DFT results

A substitutional Ge impurity at the Ga site (Ge(Ga)) in InGaSSe in C2/m, No. 12 (1 in 6) was studied in HSE06+D3(BJ), where its calculated max. energy gap near EF equals 0.593 eV, its calculated HOMO-LUMO energy gap ΔEHL equals 0.430 eV, its total spin magnetic moment of the cell equals 1 Bohr magnetons and its largest on-site spin moment equals 0.192 Bohr magnetons.
Within DFT-LDA, the (001) face of CrB-type manganese monoboride (13.2 Å film) is found to have a magnetic moment per atom of 1.00 Bohr magnetons per atom.
Within HISS+SOC, Nb₂WGe₂ in P4/mbm, No. 127 is found to have a calculated electronic band gap of 0.00 eV.
Within r2SCAN+D3(BJ), an isolated sheet of BiIn₂SbTe₆ in Pm, No. 6 (2 layers) (remark: doubtful) is found to have a CBM depth below vacuum of 4.60 eV.
Neutral antisite In on the Nb sublattice (In(Nb)) in Nb₂In in I4/mmm, No. 139 (27-atom cell, Nb-rich) was studied in SG4 (remark: doubtful: it includes the strain energy of another functional's geometry), where its formation energy E_f equals 0.38 eV.
Within GGA-PBEsol, the (101̄0) face of ZrTa₂ in P6₃/mmc, No. 194 (4.8 Å film) is found to have a WF of 3.85 eV.
The (110) face of IrPdCuGa in F4̄3m, No. 216 (4.2 Å film) was studied in HISS, where its WF equals 5.05 eV.
Within GGA-PBEsol, a neutral Ru-site vacancy (V(Ru)) in ZrRu₂Si₂ in I4/mmm, No. 139 (25-atom cell) is found to have an electronic density of states near the Fermi level (within about 0.4 eV) of 0.489 states/eV per atom.
Within GGA-PBEsol, a substitutional Nb impurity at the Ta site (Nb(Ta)) in Mg₃TaPd₄ in P4/mmm, No. 123 (1 in 4) is found to have an electronic density of states near the Fermi level (within about 0.4 eV) of 0.413 states/eV per atom.
Within PBE0, a neutral Li-site vacancy (V(Li)) in Cs₂LiYI₆ in Fm3̄m, No. 225 (40-atom cell) (remark: doubtful) is found to have a total spin magnetic moment of the cell of 1 Bohr magnetons.
Within HSE, Ta₃InB₂ in P6₃/mmc, No. 194 is found to have an electronic density of states near the Fermi level (within about 0.4 eV) of 0.226 states/eV per atom.
Within vdW-DF3-opt2, BaPdSn in P2₁3, No. 198 is found to have an electronic density of states near the Fermi level (within about 0.4 eV) of 0.396 states/eV per atom.
A neutral Cd vacancy in cubic CsCdCl3 in Pm-3m (40-atom cell) was studied in GGA-PBEsol (remark: doubtful: the moment doesn't fit the electron count, so bands are partly filled on this k-mesh), where its total spin magnetic moment of the cell equals 0.739 Bohr magnetons and its largest on-site spin moment equals 0.052 Bohr magnetons.
Within GGA-PBEsol, CoNi₂Sn₄ in R3̄m, No. 166 is found to have an electronic density of states near the Fermi level (within about 0.4 eV) of 0.557 states/eV per atom, an isotropic shear modulus μ (Hill approximation) of 52.98 GPa, a Young's modulus E in the Hill approximation of 137.8 GPa, a C11 of 173.7 GPa, a C12 of 95.56 GPa and a C13 of 81.87 GPa.
Within HSEsol, the (111) surface of IrPt3 in Pm-3m (13.5 Å film) (remark: doubtful: it includes the strain energy of another functional's geometry) is found to have a γ_surf of 2.19 J/m².
Within HSE, Ta2NbW5Ge2Si14 in Amm2 (close pair) is found to have an electronic density of states near the Fermi level (within about 0.4 eV) of 0.191 states/eV per atom.